Calculations on Tl2InBr3 (Cmcm) with r2SCAN+rVV10 yield an incompressibility of 21 GPa.
Calculations on MgNb3O6 (C2/m) with r²SCAN yield a net spin moment of 0.10 μ_B/atom.
Calculations on CoAlSi (Pnma) with r²SCAN yield a net spin moment of 0.07 μ_B/atom.
Calculations on Cs2MnCl6 (Fm-3m) with r2SCAN+U+rVV10 yield an E_f of -1.71 eV/atom.